r2SCAN predicts that the (001) surface of kyanite (Al2SiO5) (space group P-1) (ending in 2 O over Al and O) has a computed band gap energy at the crystal face of 5.27 eV.
r²SCAN+rVV10 gives a (1 0 -1)-oriented surface of Sr2ZnBiP (space group P21/m, no. 11) (top layer Bi, then Sr) a computed band gap energy at the crystal face of 0.57 eV.
r2SCAN gives the (011) surface of Ba3Ge2B6O16 (space group P-1) (ending in half a plane of Ba over B) a computed band gap energy at the crystal face of 4.02 eV.
r²SCAN+rVV10 gives a (2-1-16)-oriented surface of InIrSe3 (space group R-3, no. 148) (top layer Se, then Se and In2Ir2Se2) a computed band gap energy at the crystal face of 0.17 eV.
r²SCAN+U gives a (0 1 0)-oriented surface of Cs2Ni(NO3)4 (space group P-1, no. 2) (top layer a half-occupied layer of O, then a half-occupied layer of O, a half-occupied layer of O, N, a half-occupied layer of O and N) a computed band gap energy at the crystal face of 1.82 eV.
r2SCAN predicts that the (11-1) surface of MgWO4 (space group P2/c) (ending in O over O and MgWO2) has a computed band gap energy at the crystal face of 3.38 eV.
r²SCAN+U gives a (1 0 1)-oriented surface of KMnF4·H2O (space group C2/c, no. 15) (top layer K, then FH) a computed band gap energy at the crystal face of 1.64 eV.
r2SCAN gives a (0001)-oriented surface of zinc hexafluorostannate (ZnSnF6) (space group R-3, no. 148) (top layer a half-occupied layer of Zn, then 3 F) a computed band gap energy at the crystal face of 4.17 eV.
r²SCAN+rVV10 predicts that a (1 1 0)-oriented surface of Ga2TeSe4 (space group I4/m, no. 87) (top layer a half-occupied layer of Te, then Se) has a computed band gap energy at the crystal face of 1.57 eV.
r²SCAN+rVV10 gives a (10-14)-oriented surface of YAgTeS (space group R-3m, no. 166) (top layer S, then Ag) a computed band gap energy at the crystal face of 1.75 eV.
r2SCAN gives a (0 1 0)-oriented surface of NaGe3P3 (space group Pmc21, no. 26) (top layer NaP, then Ge) a computed band gap energy at the crystal face of 1.39 eV.
r2SCAN predicts that a (1 0 1)-oriented surface of Sr2BiGaO6 (space group I4/m, no. 87) (top layer a half-occupied layer of Ga, then O) has a computed band gap energy at the crystal face of 0.64 eV.
r2SCAN predicts that the (10-14) surface of Ge2TeSe (space group R-3m) (ending in Ge2TeSe over Ge2TeSe) has a computed band gap energy at the crystal face of 0.28 eV.
r2SCAN gives a (0001)-oriented surface of BaRu2O6 (space group P-31m, no. 162) (top layer a half-occupied layer of Ba, then 3 O) a computed band gap energy at the crystal face of 0.91 eV.
r2SCAN gives the (01-12) surface of Ca2Hf7O16 (space group R-3) (ending in O over O, O, Hf and Ca) a computed band gap energy at the crystal face of 3.82 eV.
r²SCAN+U predicts that a (1 0 0)-oriented surface of double perovskite Ba2MnMoO6 (space group Fm-3m, no. 225) (top layer a half-occupied layer of Ba, then O) has a computed band gap energy at the crystal face of 1.53 eV.
r²SCAN+U gives the (001) surface of VO2 (space group P4/ncc) (ending in VO2 over VO2) a computed band gap energy at the crystal face of 0.72 eV.
r2SCAN predicts that a (1 0 -1)-oriented surface of Ba2InSn (space group P21/m, no. 11) (top layer 2 Ba, then InSn) has a computed band gap energy at the crystal face of 0.21 eV.
r²SCAN+U predicts that the (100) surface of BiCrO3 (space group Pnma) (ending in 2 O over Bi) has a computed band gap energy at the crystal face of 1.85 eV.
r2SCAN gives a (1 1 0)-oriented surface of BaGa2B2O7 (space group Cmcm, no. 63) (top layer O, then GaO2) a computed band gap energy at the crystal face of 4.50 eV.
r2SCAN gives a (1 0 0)-oriented surface of half-Heusler ScAuSn (top layer a half-occupied layer of Au, then ScSn) a computed band gap energy at the crystal face of 0.00 eV.
r2SCAN gives the (001) surface of NaNdO2 (space group I41/amd) (ending in O over NaNd) (remark: 4f levels left out) a computed band gap energy at the crystal face of 2.84 eV.
r²SCAN+rVV10 predicts that the (102) surface of BaCuTaSe4 (space group P21/m) (ending in Se (out of 3 Se) over Cu, Ta, Ba, Se, 2 Se (out of 3 Se) and 3 Se) has a computed band gap energy at the crystal face of 0.86 eV.
r²SCAN+rVV10 gives a (10-14)-oriented surface of K4HgAs2 (space group R-3m, no. 166) (top layer K, then As) a computed band gap energy at the crystal face of 0.90 eV.